formula & case & theory & remark & ΔE_onset (O K-edge XAS, relative to the same atom without the defect) [eV] & O K-edge XAS spectral centroid relative to that of the same atom in the absence of the defect [eV] \\
\hline
InGaZnO4 quenched into the amorphous state at 270 K ps⁻¹ & O atom (neighbours Ga at 1.86 Å (which has 4 O), Zn at 1.96 Å (5 O), In at 2.22 Å (6 O), In at 2.30 Å (5 O); 1.55 Å from the defect) at an O vacancy (charge +2; the missing O was bonded to 3 In and 1 Zn; nearest metals In at 1.8 Å, Zn at 2.2 Å, In at 2.4 Å, In at 2.6 Å and Zn at 3.3 Å) & LAK with a full core hole on r2SCAN geometries & such values missed their lab check; a learned potential made the glass; includes a lasting rearrangement of the glass & 0.36 & 0.18 \\